First-principles data

DFT (LDA) gives ordered AlP0.75As0.25 [P-4m2] (+2% biaxial strain parallel to (001)) a theoretical minimum direct energy gap of 1.226 eV.
AM05 predicts that MnCoNi10 [C2/m] has a magnetization M of 0.92 μB per atom.
DFT (r2SCAN) gives GaAl2N3 [Cmc21] (remark: without LO-TO splitting) a highest optical phonon frequency at Γ of 740 cm^-1.
DD-RSH-CAM gives ordered Rb2Se0.5S2.5 [Cm] a theoretical minimum direct energy gap of 3.354 eV.
DFT (LDA) predicts that Cd2HgSTe2 [Cm] (remark: doubtful: it includes the strain energy of another functional's geometry) has a formation enthalpy of -0.32 eV/atom.
DFT (r2SCAN) predicts that BaGeAs2O8 [C2/m] (-3% biaxial strain parallel to (001)) has an εzz (z normal to the (001) plane) of 1.741 %.
hybrid DFT (HSE06) gives Ba2C2Te [C2/m] (remark: without LO-TO splitting) a highest optical phonon frequency at Γ of 1924 cm^-1.
rVV10+SOC predicts that VZnSe2 [P-4m2] has a magnetization M of 0.00 μB per atom.
DFT (PBEsol) gives ZrTi3Cu4 [P4mm] (on the lattice of ZrTi3Au4) a density of electronic states g(E) within roughly 0.2 eV on either side of the Fermi level of 0.717 states/eV per atom.
DFT (r2SCAN) predicts that WGeSi [C2/c] has an atomic volume of 14.2 Å^3/atom.
PET-OMat-S (machine-learned potential) gives ordered CdS0.2Te0.8 [I-4] a lowest optical-branch frequency at the BZ center (negative for an imaginary mode) of 40.43 cm^-1.
DFT (r2SCAN) gives MgTiFe4 [F-43m] (remark: doubtful) an a-axis lattice constant of 6.888 Å, a density of 6.006 g/cm^3 and an average nearest-neighbour interatomic distance of 2.571 Å.
PET-MAD-S 1.6 (machine-learned potential) predicts that Cd5S3Te2 [I-4m2] has a GH of 15.33 GPa, a Young's modulus (Voigt–Reuss–Hill average) of 41.71 GPa, a c11 of 77.38 GPa, a c12 of 30.84 GPa, a c13 of 43.82 GPa and a c33 of 56.72 GPa.
optB88-vdW gives ordered Mg0.25Cd0.75S0.5Te0.5 [Pm] (remark: doubtful: it includes the strain energy of another functional's geometry) a formation enthalpy of -0.71 eV/atom.
DFT (PBEsol) gives ordered In0.5Ga0.5As0.25P0.5Sb0.25 [P2] (-2% biaxial strain parallel to (100)) (remark: without LO-TO splitting) a highest optical phonon frequency at Γ of 320 cm^-1.
DFT (PBEsol) predicts that YTiAl [P4/nmm] has a c33 of 103.0 GPa, a c44 of 29.03 GPa, a direction-averaged Drude plasma frequency of 2.453 eV, an in-plane Drude plasma frequency of 2.491 eV, a ħω_p,c of 2.377 eV and a ⟨ρλ⟩ (orientational average) of 17.42 10⁻¹⁶ Ω m².
hybrid DFT (HSE06) predicts that Mg3Hf4Zr2 [P-1] (at 3 GPa) has an atomic volume of 22.3 Å^3/atom.
Measurements on BaSiF6 (R-3m) find a formation enthalpy of -677.42 kcal/mol. vdW-DF2 predicts that BaSiF6 [R-3m] has a formation enthalpy of -3.71 eV/atom.
rVV10 gives Zr3S4Te2 [P-3m1] an atomic volume of 25.8 Å^3/atom.
hybrid DFT (HSE06) gives cubic spinel CdIn2O4 (-2.4% biaxial strain parallel to (111)) (remark: without LO-TO splitting) a highest optical phonon frequency at Γ of 635 cm^-1.
vdW-DF-C09 predicts that BaTiP2 [R-3m] (remark: without LO-TO splitting) has a highest optical phonon frequency at Γ of 309 cm^-1.
DFT (PBEsol) predicts that Ta3MoN2 [P3m1] has a lowest optical-branch frequency at the BZ center (negative for an imaginary mode) of 57.31 cm^-1, an e-ph resistivity at 300 K (I ∥ ab) of 35.43 μΩ·cm, a c-axis resistivity due to electron-phonon scattering at 300 K of 36.43 μΩ·cm, a λep of 0.943 and a 300 K electron mean free path of 2.940 nm.
DFT (PBEsol) predicts that ordered Sc0.5In0.5N [Pmn21] (remark: without LO-TO splitting) has a highest optical phonon frequency at Γ of 618 cm^-1.
DFT (r2SCAN) predicts that Ti2ZrNi [P4/mmm] has an atomic volume of 16.5 Å^3/atom.
DFT (LDA) predicts that Nb3Pd [Cmmm] has a density of electronic states g(E) within roughly 0.4 eV on either side of the Fermi level of 0.898 states/eV per atom.
hybrid DFT (HSE06) predicts that Zr3Pd4Sb4 [I-42m] has a theoretical E_gap of 0.95 eV.
AM05+U predicts that BaCo2F6 [P-31m] (+2.4% uniaxial strain along [11-20], other dimensions held) has a largest single-site spin moment (m_max) of 2.804 μ_B.
hybrid DFT (HSE06) gives ordered InAs0.4Sb0.6 [R-3m] a formation enthalpy of -0.03 eV/atom.
vdW-DF2 predicts that ScNb4Cu [P4/mmm] has a density of electronic states g(E) within roughly 0.2 eV on either side of the Fermi level of 1.083 states/eV per atom.
vdW-DF2 gives ordered Sr0.5Ba0.5O2 [C2/m] a formation enthalpy of -2.26 eV/atom.
Stillinger-Weber (force field) predicts that ordered ZnSe0.2Te0.8 [I-4] has a c44 of 28.25 GPa, a Poisson's ratio (Hill) of 0.324, an aggregate compressional wave velocity VP of 4.115 km s⁻¹, a shear sound speed (polycrystalline) of 2.098 km s⁻¹ and a Debye temperature derived from elastic moduli of 232.9 K.
optB86b-vdW+U predicts that YIrSi3 [I4mm] has an atomic volume of 17.1 Å^3/atom.